r2SCAN+rVV10 predicts that Lu2BaS4 (Cmcm) (remark: the crystal is unstable) has an energy to release solid elemental sulfur of 3.58 eV per S atom.
r2SCAN meta-GGA gives MnPO4·6H2O (P1) (remark: the magnetic order is undecided) a highest magnetic moment on any atom of 3.35 Bohr magnetons, a saturation magnetization of 0.24 T and a magnetic energy difference ΔE = E_other − E_FM (lowest-energy other order) of 0.0 meV per magnetic atom.